[r2SCAN + a Boltzmann size-effect model] Cu₂Lu (Imma, orthorhombic), single-crystalline, (001) top surface, I ∥ [100], specularity parameter p = 0 at all surfaces (remark: not checked against measurements; its bulk resistivity comes from a calculation that missed its lab check): electrical resistivity as a 5 nm thin film at 295 K = 18.7 μΩ cm, electrical resistivity as a 10 nm thin film at 295 K = 15.7 μΩ cm, electrical resistivity as a 20 nm thin film at 295 K = 14.2 μΩ cm
[r2SCAN + a Boltzmann size-effect model] alpha-MoB, single-crystalline, (110) top surface, I ∥ [1-10], specularity parameter p = 0 at all surfaces (remark: not checked against measurements; its bulk resistivity comes from a calculation that missed its lab check): electrical resistivity as a 5 nm thin film at 295 K = 18.8 μΩ cm, electrical resistivity as a 10 nm thin film at 295 K = 15.4 μΩ cm, electrical resistivity as a 20 nm thin film at 295 K = 13.6 μΩ cm
[r2SCAN + a Boltzmann size-effect model] Ir₃Li (Imm2, orthorhombic), single-crystalline, (100) top surface, I ∥ [001], specularity parameter p = 0 at all surfaces (remark: not checked against measurements; its bulk resistivity comes from a calculation that missed its lab check): electrical resistivity as a 5 nm thin film at 295 K = 26.9 μΩ cm, electrical resistivity as a 10 nm thin film at 295 K = 21.8 μΩ cm, electrical resistivity as a 20 nm thin film at 295 K = 19.4 μΩ cm
[r2SCAN + a Boltzmann size-effect model] AlLuSi (Cmcm, orthorhombic), single-crystalline, specularity parameter p = 0, average over crystal orientations (remark: not checked against measurements; its bulk resistivity comes from a calculation that missed its lab check): electrical resistivity as a 5 nm thin film at 295 K = 37.7 μΩ cm, electrical resistivity as a 10 nm thin film at 295 K = 27.6 μΩ cm, electrical resistivity as a 20 nm thin film at 295 K = 22.0 μΩ cm, electrical resistivity as a 50 nm thin film at 295 K = 18.6 μΩ cm
[r2SCAN + a Boltzmann size-effect model] GaPtSc (Pnma, orthorhombic), single-crystalline, specularity parameter p = 0, average over crystal orientations (remark: not checked against measurements; its bulk resistivity comes from a calculation that missed its lab check): electrical resistivity as a 5 nm thin film at 295 K = 46.5 μΩ cm, electrical resistivity as a 10 nm thin film at 295 K = 38.3 μΩ cm, electrical resistivity as a 20 nm thin film at 295 K = 34.1 μΩ cm, electrical resistivity as a 50 nm thin film at 295 K = 31.7 μΩ cm